Formula, System, Theory, Remark, Result
bare Ir(111), "Br atom (bonded to H, and to Ir of the surface) of intact adsorbed HBr, coverage 0.98 per nm²", r²SCAN ΔSCF on r²SCAN+rVV10 geometries, "at best metastable, as a reacted form is lower", "Br 3d5/2 BE (vs. E_F, one-point calibration to experiment) 70.47 eV"
hydroxylated α-Al2O3(0001) surface with 15.3 bridging OH groups per nm², "Br atom (in Br3Hf; bonded to Hf; accepting an H bond from O; Br-Hf 2.56 Å; one of 2 alike) of the adsorbed product of the step O-H* + HfBr4 → O-HfBr3* + HBr, adsorption density 0.73 nm⁻²", r²SCAN ΔSCF on r²SCAN+rVV10 geometries, "its lab check passed, but had no case like this; the product may have lower forms", "E_B(Br 3d5/2) (adsorbate-free surface E_vac = 0, calibrated to one experimental line) 73.06 eV"
bare Al(111) slab, "Br atom (bonded to Al of the surface) of reacted HBr (split into Br (on Al) and H (on Al)), adsorption density 0.91 nm⁻²", r²SCAN ΔSCF on r²SCAN+rVV10 geometries, "its lab check passed, but had no case like this; other products may be lower", "Br 3d5/2 BE (vs. E_F, one-point calibration to experiment) 68.39 eV"
clean MgO(100), "Br atom (bonded to Mg of the surface; accepting an H bond from O) of reacted HBr (split into Br (on Mg) and H (on O)), adsorption density 0.71 nm⁻²", PBEsol ΔSCF on r²SCAN+rVV10 geometries, "its lab check passed, but had no case like this; other products may be lower", "E_B(Br 3d5/2) (adsorbate-free surface E_vac = 0, calibrated to one experimental line) 72.51 eV"
clean RuAl(110), "Br atom (bonded to 2 Ru of the surface) of adsorbed atomic Br, adsorption density 1.00 nm⁻²", r²SCAN ΔSCF on r²SCAN+rVV10 geometries, "its lab check passed, but had no case like this", "Br 3d5/2 BE (vs. E_F, one-point calibration to experiment) 68.87 eV"
gaseous tantalum pentabromide (TaBr5), "Br atom (bonded to Ta; Br-Ta 2.48 Å; one of 2 alike), isolated, in vacuum", r²SCAN ΔSCF on r²SCAN+rVV10 geometries, "its lab check passed, but lacked some of these elements", "Br 3d5/2 BE (vs. E_vac, one-point calibration to experiment) 75.55 eV; ΔBE(Br 3d5/2) vs. Br bonded to H in HBr(g) -1.81 eV; initial-state term of ΔE_B(Br 3d5/2) relative to Br attached to H in HBr gas -0.13 eV; core-hole screening part of the Br 3d5/2 CLS relative to Br bonded to H in an isolated HBr molecule -1.68 eV"